First-principles data

[r²SCAN] Sc4ZrAg3 (space group P4/mmm), Au substituting for Ag (14-fold site), 1 in 12: density of states within about 0.4 eV of the Fermi level = 0.988 states/eV per atom
[MS-PBEl] rhombohedral intermetallic SrNiAl2 (space group R3m, rhombohedral), Ag substitutional on Ni, Ag doping level: 7.69%: density of states within about 0.4 eV of the Fermi level = 0.554 states/eV per atom
[GGA-PBEsol] trigonal Y3AuAl3Si2 (yttrium gold aluminum silicide) (space group P31m, trigonal), neutral vacant Al site, 54-atom host supercell: density of states within about 0.4 eV of the Fermi level = 0.441 states/eV per atom
[r²SCAN+SOC] orthorhombic intermetallic SrMgInAl2 (space group Imm2, orthorhombic), Ca substitutional on Sr, 1 in every 9 substituted: density of states within about 0.4 eV of the Fermi level = 0.265 states/eV per atom
[GGA-PBEsol] L12 TaRh3, Cu substitutional on Ta, 1 in every 8 substituted: density of states within about 0.4 eV of the Fermi level = 0.752 states/eV per atom
[r²SCAN] orthorhombic intermetallic TaPd2 (space group Immm, orthorhombic), Au substitutional on Pd, 1 in every 18 substituted: density of states within about 0.4 eV of the Fermi level = 0.549 states/eV per atom
[r²SCAN+SOC] monoclinic intermetallic TaW4Mo (space group P21/m, monoclinic), Zr substitutional on Ta, 1 in every 4 substituted: density of states within about 0.4 eV of the Fermi level = 0.397 states/eV per atom
[LDA] monoclinic Sc8C5 (scandium carbide) (space group C2/m, monoclinic), neutral vacant C site (site 1 of 3), 26-atom host supercell: density of states within about 0.4 eV of the Fermi level = 0.796 states/eV per atom
[HISS] triclinic intermetallic SrMg11Pt (space group P-1, triclinic), neutral Pt on the Mg site (next to 8 Mg and 2 Pt), 26-atom host supercell: density of states within about 0.4 eV of the Fermi level = 0.410 states/eV per atom
[GGA-PBEsol] MgZr3N (space group Pmmm), neutral Mg-on-Zr antisite (site 2 of 2), 30-atom cell: density of states within about 0.4 eV of the Fermi level = 0.650 states/eV per atom
[HSE12] hexagonal intermetallic IrAl3 (space group P63/mmc, hexagonal), Ta substitutional on Ir, Ta doping level: 25%: density of states within about 0.4 eV of the Fermi level = 0.196 states/eV per atom
[GGA-PBEsol] tetragonal intermetallic Ba2Ag3Al4Sn (space group P-4m2, tetragonal), neutral Ag on the Al site (site 2 of 3), 30-atom host supercell (remark: doubtful: it relaxed to a cell whose proportions differ from the given one's by over 8%): density of states within about 0.4 eV of the Fermi level = 0.543 states/eV per atom